Computed values

niobium monocarbide (Fm3̄m, cubic), migration of the N interstitial by RPBE + harmonic transition-state theory on rescaled r2SCAN geometries and vibrations (remark: not checked against measurements; the barrier differs much at the rougher settings that chose the path; most of the impurity would be trapped at vacancies, so a measured diffusivity would be lower) -> log10 of the diffusion coefficient in m²/s at 100 °C -21.2, log10 of the diffusion coefficient in m²/s at 400 °C -15.2, log10 of the diffusion coefficient in m²/s at 800 °C -12.4, apparent activation energy of the diffusion coefficient at 400 °C 1.00 eV, base-10 logarithm of the Arrhenius prefactor for diffusion in m²/s at 400 °C -7.7
reaction HCOOH* → HCO* + OH* on Rh(211) precovered with 1.7 (MeCp) per nm², periodic surface cell of 1.78 square nanometres by optB88-vdW//rev-vdW-DF2 (remark: the same calculation in rev-vdW-DF2 missed its lab check on clean surfaces' barriers; the layer has a lower arrangement that the search missed) -> energy barrier for the surface reaction from the adsorbed initial state 0.52 eV
Si substituting for Al at the coincidence interface of Al-terminated θ-CuAl2(001) with Ti(0001), one solute atom per 1.08 nm², matched at 3:15 surface cells, rotated by 15°, Ti strained by 0.1% and -3.6% by r2SCAN (remark: this method missed its lab check; an idealized interface, with no sites tried inside the Ti; the partner has distorted; may depend strongly on the coverage; the host has moments that may be an artifact; the interface was relaxed in a higher electronic state; the fracture surfaces are metastable; the conductor would break within itself first) -> solute-induced change in the work of separation per solute atom in the Rice-Wang model, solute on the CuAl₂ side after fracture (negative = embrittling) 0.54 eV, ΔW_sep (solute on the CuAl₂ fracture surface) 0.08 J/m^2
α-quartz germania, Y-vacancy pair (Y_Ge–V_O), energetically preferred configuration in each charge state by HSE06 (remark: not checked against measurements) -> formation energy change ΔE_form at the VBM for defect charge +1 and a -1.5% hydrostatic change in cell volume 11 meV, formation energy change ΔE_form at the VBM for defect charge +1 and a +1.5% hydrostatic change in cell volume -21 meV, strain-induced shift in formation energy under -2% in-plane biaxial strain on (001), q = +1, EF = E_VBM 13 meV, strain-induced shift in formation energy under +2% in-plane biaxial strain on (001), q = +1, EF = E_VBM -62 meV, ΔE_form (-1% strain, uniaxial stress ∥ [100], q = +1, EF at VBM, most stable orientation) -4 meV, ΔE_form (+1% strain, uniaxial stress ∥ [100], q = +1, EF at VBM, most stable orientation) -10 meV
dissociation of adsorbed SiHOC(CH₃)(CHC(CH₃)(O)) into adsorbed SiOC(CH₃)(CHC(CH₃)(O)) and an adsorbed H atom on the (111) surface of Pt by harmonic transition-state theory on rev-vdW-DF2 (remark: this method missed its lab check on barriers) -> 200 °C forward rate constant, log10(k/s⁻¹) 9.2, 300 °C forward rate constant, log10(k/s⁻¹) 9.9, 400 °C forward rate constant, log10(k/s⁻¹) 10.4, base-10 logarithm of the per-site reverse rate constant in s⁻¹ at 300 °C and unit coverages 9.2
amorphous In-Zn-O with In:Zn = 1:2, O atom (bonded to 2 In and 2 Zn; 3.41 Å from the defect) at an O vacancy with one H 2.9 Å away (charge -1; as H on metal; the missing O was bonded to 4 Zn; the metals nearest to the vacant site are Zn at 1.5 Å, Zn at 1.6 Å, Zn at 1.8 Å, Zn at 2.3 Å and Zn at 3.2 Å) by r2SCAN (remark: such values missed their lab check; a learned potential made the glass; it may ionize in a larger cell; metals trap two of the electrons, and in HSE06 such forms are almost never as stable as charge +1) -> ¹⁷O quadrupole coupling C_Q (eQV_zz/h) 1.83 MHz, asymmetry ηQ of the quadrupole coupling tensor 0.72
amorphous Si₂N₂O network, reaction Si-O + H2S → Si-SH + H-O of one molecule with one Si-O bond, representative scissile bond of 1.61 Å, attacked Si center bearing 1 O and 3 N, departing O 2-fold coordinated by Si with a bond angle of 163° by transition-state theory on r2SCAN+rVV10 (remark: not checked against measurements; a learned potential made the glass; other bonds change too; may be several orders of magnitude too high; the highest of 2 saddles; includes the molecule's move from another atom, where it may react more easily; a higher saddle may lie on the way; no tunnelling or back reaction) -> log₁₀ k (k in s⁻¹, from the reactant complex, 25 °C) -32.3
hydroxylated bixbyite Y2O3(111), with 3.1 bridging OH per nm², etch step *Y + *OH + HF(g) + HF(g) → *Y-F + HF(g) + H2O(g) (HF turning OH into H2O, with a second HF as the proton's relay), in-plane supercell area: 1.94 nm2 by r2SCAN+rVV10 (remark: the saddle covers only a later part of the step; the saddle may be that of another motion) -> ΔZPE from the path's initial state to the transition state -0.01 eV, ZPE correction to ETS (referenced to separated reactants) 0.18 eV
gallium(III) arsenide (F4̄3m, cubic), Au on Ga's site at the Ga core of the Lomer edge dislocation, Burgers vector 1/2⟨110⟩, line along ⟨110⟩, glide plane (001), core structure: 5/7 ring, one defect per 16.0 Å of line by r2SCAN (remark: the crystal between the cell's cores is strongly sheared) -> nearest-neighbor distance of Au in bulk, q = -1 2.49 Å, Lowdin charge of Au, bulk defect in charge state -1 0.67 e, Hirshfeld magnetic moment of Au in the bulk in charge state -1 0.20 μ_B
reaction MoH2Cp2(g) + 3 SiH2I2(g) → MoSi2(s) + SiI2(g) + 5 C2H2(g) + 2 H2(g) + 4 HI(g) by optB88-vdW//rev-vdW-DF2 (remark: this method missed its lab check, putting depositions too far uphill) -> ΔE_rxn (electronic) 12.97 eV, Gibbs free energy change at 200 °C for gaseous reactants and products each at 1 bar 6.62 eV, Gibbs free energy change at 300 °C for gaseous reactants and products each at 1 bar 5.45 eV, Gibbs free energy change at 400 °C for gaseous reactants and products each at 1 bar 4.27 eV
hydroxylated alpha-Al₂O₃ (0001) surface with 15.3 bridging OH groups per square nanometre, reaction O-H* + Ni(iPr-amd)2 → O-Ni(iPr-amd)* + HiPr-amd (first ligand exchange; iPr-amd = N,N'-diisopropylacetamidinato), 1.37 nm² simulation cell by rev-vdW-DF2//r2SCAN+rVV10 (remark: r2SCAN+rVV10 missed its lab check on barriers; a higher saddle may lie on the way; a spin crossing wasn't calculated; crowded by its periodic images) -> activation barrier relative to the adsorbed state 1.36 eV, transition-state energy relative to the separated reactants -0.46 eV, reverse barrier from the adsorbed products 0.57 eV
molybdenum monocarbide (P6̄m2, hexagonal), vacancy-mediated migration of Pt, substitutional on the Mo site, paired with a Mo vacancy, chemical potentials limited by the elemental phases or spontaneous vacancy formation, competing compounds neglected by RPBE on r2SCAN geometries (remark: the same calculation in r2SCAN missed its lab check; diffusion in real samples may be far faster) -> Mo-rich activation energy for diffusion via equilibrium vacancies 8.11 eV, C-rich activation energy for diffusion via equilibrium vacancies 7.74 eV